First-principles data

formula	symmetry	functional	result
monoclinic TiIr2	C2/m	r2SCAN meta-GGA	Ti 3d projected DOS at the Fermi level (states/eV per Ti atom) 0.39; Ir 5d projected DOS at the Fermi level (states/eV per Ir atom) 0.39
orthorhombic ordered Hf0.5Zr1.5Co	Fmm2	r2SCAN meta-GGA	Hf 5d projected DOS at the Fermi level (states/eV per Hf atom) 0.71; Zr 4d projected DOS at the Fermi level (states/eV per Zr atom) 0.76; Co 3d projected DOS at the Fermi level (states/eV per Co atom) 0.51
orthorhombic BaPt2Ga2	Fddd	r2SCAN meta-GGA	Ba 5d projected DOS at the Fermi level (states/eV per Ba atom) 0.27; Pt 5d projected DOS at the Fermi level (states/eV per Pt atom) 0.13; Ga 4s projected DOS at the Fermi level (states/eV per Ga atom) 0.039; Ga 4p projected DOS at the Fermi level (states/eV per Ga atom) 0.29
tetragonal Sc2MgCu	P4/mmm	r2SCAN meta-GGA	Sc 3d projected DOS at the Fermi level (states/eV per Sc atom) 0.84; Cu 3d projected DOS at the Fermi level (states/eV per Cu atom) 0.12
monoclinic CuAl	Cm	r2SCAN meta-GGA	Cu 3d projected DOS at the Fermi level (states/eV per Cu atom) 0.062; Al 3p projected DOS at the Fermi level (states/eV per Al atom) 0.13
orthorhombic Sc4C5	Pbam	r2SCAN meta-GGA	Sc 3d projected DOS at the Fermi level (states/eV per Sc atom) 0.41; C 2p projected DOS at the Fermi level (states/eV per C atom) 0.20
tetragonal VPd6Sn	P4/mmm	r2SCAN meta-GGA	V 3d projected DOS at the Fermi level (states/eV per V atom) 1.18; Pd 4d projected DOS at the Fermi level (states/eV per Pd atom) 0.20; Sn 5s projected DOS at the Fermi level (states/eV per Sn atom) 0.041; Sn 5p projected DOS at the Fermi level (states/eV per Sn atom) 0.33
tetragonal ordered Ta0.2Nb0.8Ir	P4/mmm	r2SCAN meta-GGA	Ta 5d projected DOS at the Fermi level (states/eV per Ta atom) 0.90; Nb 4d projected DOS at the Fermi level (states/eV per Nb atom) 0.91; Ir 5d projected DOS at the Fermi level (states/eV per Ir atom) 0.39
tetragonal Ca2MgPd4Ga3	P-4m2	r2SCAN meta-GGA	Ca 3d projected DOS at the Fermi level (states/eV per Ca atom) 0.36; Pd 4d projected DOS at the Fermi level (states/eV per Pd atom) 0.19; Ga 4s projected DOS at the Fermi level (states/eV per Ga atom) 0.062; Ga 4p projected DOS at the Fermi level (states/eV per Ga atom) 0.58
monoclinic Cu3Ag	C2/m	r2SCAN meta-GGA	Cu 3d projected DOS at the Fermi level (states/eV per Cu atom) 0.091; Ag 4d projected DOS at the Fermi level (states/eV per Ag atom) 0.045
Sr3Al2Ge4	C2/m	r2SCAN meta-GGA	Sr 4d projected DOS at the Fermi level (states/eV per Sr atom) 0.42; Al 3p projected DOS at the Fermi level (states/eV per Al atom) 0.32; Ge 4s projected DOS at the Fermi level (states/eV per Ge atom) 0.10; Ge 4p projected DOS at the Fermi level (states/eV per Ge atom) 0.22
tetragonal Ta2RuAu	I4/mmm	r2SCAN meta-GGA	Ta 5d projected DOS at the Fermi level (states/eV per Ta atom) 0.85; Ru 4d projected DOS at the Fermi level (states/eV per Ru atom) 0.58; Au 5d projected DOS at the Fermi level (states/eV per Au atom) 0.084
tetragonal CrPd14Cu	P4/mmm	r2SCAN meta-GGA	Cr 3d projected DOS at the Fermi level (states/eV per Cr atom) 1.84; Pd 4d projected DOS at the Fermi level (states/eV per Pd atom) 1.30; Cu 3d projected DOS at the Fermi level (states/eV per Cu atom) 0.28
orthorhombic BaLaPd2In4	Amm2	r2SCAN meta-GGA	Ba 5d projected DOS at the Fermi level (states/eV per Ba atom) 0.45; La 5d projected DOS at the Fermi level (states/eV per La atom) 1.03; La 4f projected DOS at the Fermi level (states/eV per La atom) 0.093; Pd 4d projected DOS at the Fermi level (states/eV per Pd atom) 0.14; In 5s projected DOS at the Fermi level (states/eV per In atom) 0.081; In 5p projected DOS at the Fermi level (states/eV per In atom) 0.47
YPt3Ga4	P4/mmm	r2SCAN meta-GGA	Y 4d projected DOS at the Fermi level (states/eV per Y atom) 0.70; Pt 5d projected DOS at the Fermi level (states/eV per Pt atom) 0.27; Ga 4s projected DOS at the Fermi level (states/eV per Ga atom) 0.062; Ga 4p projected DOS at the Fermi level (states/eV per Ga atom) 0.35
monoclinic Mn2FeGeC	C2/m	r2SCAN meta-GGA	Mn 3d projected DOS at the Fermi level (states/eV per Mn atom) 0.52; Fe 3d projected DOS at the Fermi level (states/eV per Fe atom) 0.31; Ge 4s projected DOS at the Fermi level (states/eV per Ge atom) 0.037; Ge 4p projected DOS at the Fermi level (states/eV per Ge atom) 0.24; C 2p projected DOS at the Fermi level (states/eV per C atom) 0.11
ScZrS2	R3m	r2SCAN meta-GGA	Sc 3d projected DOS at the Fermi level (states/eV per Sc atom) 1.45; Zr 4d projected DOS at the Fermi level (states/eV per Zr atom) 0.87; S 3p projected DOS at the Fermi level (states/eV per S atom) 0.091
monoclinic Sr2PtSn	P2_1/m	r2SCAN meta-GGA	Sr 4d projected DOS at the Fermi level (states/eV per Sr atom) 0.13; Pt 5d projected DOS at the Fermi level (states/eV per Pt atom) 0.13; Sn 5s projected DOS at the Fermi level (states/eV per Sn atom) 0.006; Sn 5p projected DOS at the Fermi level (states/eV per Sn atom) 0.38
tetragonal Ta4NiIr	I422	r2SCAN meta-GGA	Ta 5d projected DOS at the Fermi level (states/eV per Ta atom) 0.92; Ni 3d projected DOS at the Fermi level (states/eV per Ni atom) 0.36; Ir 5d projected DOS at the Fermi level (states/eV per Ir atom) 0.27
monoclinic CaMn3Al9	C2/m	r2SCAN meta-GGA	Ca 3d projected DOS at the Fermi level (states/eV per Ca atom) 0.29; Mn 3d projected DOS at the Fermi level (states/eV per Mn atom) 0.67; Al 3p projected DOS at the Fermi level (states/eV per Al atom) 0.21
tetragonal Y2InSn	P4/mmm	r2SCAN meta-GGA	Y 4d projected DOS at the Fermi level (states/eV per Y atom) 0.87; In 5s projected DOS at the Fermi level (states/eV per In atom) 0.055; In 5p projected DOS at the Fermi level (states/eV per In atom) 0.36; Sn 5s projected DOS at the Fermi level (states/eV per Sn atom) 0.037; Sn 5p projected DOS at the Fermi level (states/eV per Sn atom) 0.27
orthorhombic HfNiZn2	Cmcm	r2SCAN meta-GGA	Hf 5d projected DOS at the Fermi level (states/eV per Hf atom) 1.02; Ni 3d projected DOS at the Fermi level (states/eV per Ni atom) 0.37; Zn 3d projected DOS at the Fermi level (states/eV per Zn atom) 0.017
Fe5IrPt4	Pmmm	r2SCAN meta-GGA	Fe 3d projected DOS at the Fermi level (states/eV per Fe atom) 0.45; Ir 5d projected DOS at the Fermi level (states/eV per Ir atom) 0.34; Pt 5d projected DOS at the Fermi level (states/eV per Pt atom) 0.21
monoclinic La4IrPSe2	P2/m	r2SCAN+rVV10	La 5d projected DOS at the Fermi level (states/eV per La atom) 1.13; La 4f projected DOS at the Fermi level (states/eV per La atom) 0.097; Ir 5d projected DOS at the Fermi level (states/eV per Ir atom) 0.24; P 3p projected DOS at the Fermi level (states/eV per P atom) 0.11; Se 4p projected DOS at the Fermi level (states/eV per Se atom) 0.071